crystal, space group, system, method, remark, work function [eV], expt.
MoN2V(11-20) slab, #187, 6.9 Å thick film, optB88-vdW, -, 4.28, -
Zr2CN, R-3m, "(10-10) surface, 3.8 Å film", r²SCAN, -, 2.43, -
ordered Sc0.5In0.5N, -, "film, in (100) orientation,, ~10 Å thick ({110} of the parent cubic lattice)", GGA-PBEsol, doubtful, 3.99, -
NZr(10-10) slab, #194, 5.5 Å thick film, PBE+rVV10L, -, 3.88, NZr (Fm-3m): work function 3.9 eV
AuCdMg2(110) slab, #225, 7.1 Å thick film, PBE+D3(BJ), -, 4.04, -
Mg2ZnSi2, P2/c, "(001) surface, 6.7 Å film", PBE+D4, -, 3.75, -
PtSiTi(010) slab, #62, 7.6 Å thick film, GGA-PBEsol, -, 4.46, -
WMoSi4, C2/m, "(100) surface, 15.6 Å film", GGA-PBE, -, 4.46, -
CrCuS2(11-20) slab, #160, 5.2 Å thick film, r²SCAN, -, 5.30, -
CGeSi2(11-20) slab, #160, 10.0 Å thick film, GGA-PBE, -, 4.43, -
AlPt, -, "film, in (110) orientation,, thickness ≈ 13 Å, Mn substituted for the outermost Al", GGA-PBEsol, -, 4.76, -
LiCdO2, R-3m, "(11-20) surface, 9.6 Å film", GGA-PBEsol, -, 5.57, -
SSeW, -, "Cl_S defect in a sheet, site fraction 1/12", GGA-PBE, doubtful, 3.45, -
C3Nb2Ta(001) slab, #139, 20.0 Å thick film, GGA-PBE, -, 3.57, -
NiPdSi2(001) slab, #4, 4.6 Å thick film, GGA-PBEsol, -, 4.81, -
FeB-type SiTi(001) slab, -, 9.9 Å thick film, DFT-LDA, -, 4.32, -
MoIr, P-6m2, "(11-20) surface, 8.3 Å film", GGA-PBEsol, -, 4.58, -
delafossite CuInO2(10-10) slab, #166, 5.7 Å thick film, PBE+D3, -, 5.46, -
NbS2SeTeW, -, 2D form, GGA-PBEsol, -, 5.66, -
ordered Ta0.5Nb0.5As0.5P0.5(100) slab, #44, 5.1 Å thick film, RPBE, -, 4.20, -
CuO2Sn, #99, "2D form, 1L", PBE+D3(BJ), "doubtful: the k-mesh, or the interpolation on it, may be too coarse", 5.06, -
Au3La, -, "film, in (0001) orientation,, thickness ≈ 7 Å, Li substituted for the outermost La", GGA-PBEsol, -, 4.60, -
AlCu, -, "(11-20) film, about 8 Å thick ({110} on the underlying cubic axes)", r²SCAN, -, 4.54, -
HfCuGe, I4/mmm, "(001) surface, 6.7 Å film", GGA-PBEsol, -, 3.73, -
CoScSi(010) slab, #62, 8.0 Å thick film, GGA-PBE, -, 4.07, -
MoSeTe, #31, "2D form, 1L", r2SCAN+rVV10, -, 4.47, -
Cu3Sn(0001) slab, #194, 6.3 Å thick film, r²SCAN, "doubtful: the k-mesh, or the interpolation on it, may be too coarse", 4.68, -
AuNiPdSn, P3m1, "(11-20) surface, 8.0 Å film", r²SCAN, -, 4.66, -
PdPtSi2(100) slab, #31, 3.5 Å thick film, rev-vdW-DF2, -, 5.02, -
ordered Ta0.5Nb0.5WS4, -, "I_S defect (next to 1 Nb, 1 Ta and 1 W) in a sheet, site fraction 1/24", GGA-PBE, doubtful, 5.50, -
In3Mg(111) slab, #221, 5.4 Å thick film, GGA-PBE, "doubtful: the k-mesh, or the interpolation on it, may be too coarse", 3.97, -
Al6TiW(010) slab, #12, 5.7 Å thick film, GGA-PBE, -, 4.38, -